DFT results

We ran DFT (r2SCAN) on a neutral Sr interstitial (Sr_i) in cesium strontium cadmium chloride Cs2SrCdCl6 (No. 225) (30-site supercell) and found that its cell spin magnetic moment is 0.000 μ_B and its maximum local spin moment is 0.379 μ_B.
When the Ta-Nb-W compound Ta5NbW6 (No. 71) is calculated with MS-PBEl, the density of states within about 0.4 eV of the Fermi energy is 0.734 states/eV per atom.
We ran DFT (r2SCAN) on the zirconium niobium chromium carbide ZrNb2CrC4 (No. 160) and found that its total magnetic moment per atom is 0.29 μ_B/atom.
When a (100)-oriented surface of lithium silver molybdenum oxide LiAgMoO4 (No. 82) (film thickness 10.1 Å) is calculated with DFT (r2SCAN), the EA is 3.91 eV.
When a (100)-oriented surface of Ba-Mg-Pt-Au compound BaMg2PtAu (No. 107) (film thickness 8.7 Å) is calculated with DFT (r2SCAN), the E_vac − E_F is 3.20 eV.
When a (010)-oriented surface of rhodium nickel silicide RhNi3Si2 (No. 26) (film thickness 6.9 Å) is calculated with hybrid DFT (HSE06) (remark: doubtful: it includes the strain energy of another functional's geometry), the surface energy σ is 2.30 J/m².
When a hexagonal Sm2O3(0001) slab (No. 164) (film thickness 11.5 Å) is calculated with DFT (PBEsol), the surface energy σ is 0.83 J/m².
When La substituting for Y (La_Y) in Y2Si2O7 (No. 11) (1-in-8 replacement) is calculated with TASK, the calculated largest E_g near the Fermi energy is 6.980 eV and the calculated E_gap (HOMO-LUMO) is 6.980 eV.